Computed values

crystal; space group; case; method; result
PbHf2O5 (lead hafnium oxide); #14; -; DFT-r2SCAN; bulk modulus K 63 GPa
CrZrO5 (chromium zirconium oxide); #62; -; DFT-r2SCAN; "rigidity modulus 30 GPa; Young's modulus E 81 GPa"
CaNiN (calcium nickel nitride); #131; -; OFR2; net magnetic moment μ 0.0 Bohr magnetons per atom
BaHgTe2; Pa-3; -; DFT-HSE06; calculated VBM–CBM gap 2.9 eV
intermetallic Rh4Be3; #139; -; DFT (LDA); formation energy -0.5 eV/atom
Na2Ba3O4; P-3m1; -; r²SCAN+rVV10; "rigidity modulus 25 GPa; Young's modulus E 67 GPa"
BaSb2O4; #5; -; r²SCANh; "calculated direct band gap 2.88 eV; calculated fundamental gap including spin–orbit effects 2.88 eV; ρ 5.19 g/cm3; formation energy ΔE_cp relative to the most competing phases 96 meV per atom"
BaTiN2 (barium titanium nitride); #14; -; DFT-r2SCAN; volume 18 Å3/atom
NiRu7B16 (nickel ruthenium boride); #44; (110)-oriented surface, no spin; DFT-r2SCAN; surface energy γ 1.9 J/m^2
V6O11F; Amm2; -; DFT-r2SCAN; "equilibrium crystal shape (ECS) elongation 1.59; equilibrium morphology flatness 1.15; fraction of the Wulff shape covered by the predominant {hkl} family 30 %; mean specific surface energy of the Wulff polyhedron 0.86 J/m^2; energy of formation of a 5 nm nanocrystal -2.636 eV/atom; sphericity of the Wulff shape 0.89"
Ti4SiN3; #194; O at infinite dilution; DFT-r2SCAN; "heat of solution of oxygen on the nitrogen sublattice -4.29 eV; ΔH_sol(O on N site) at saturation 0.22 eV; change in supercell volume on replacing one nitrogen atom with oxygen 0.7 Å3"
ZrMo3Te6I2; #194; -; the single-layer tool (HSE06, on r²SCAN+rVV10's structure); HSE06 band gap of the free-standing monolayer 1.01 eV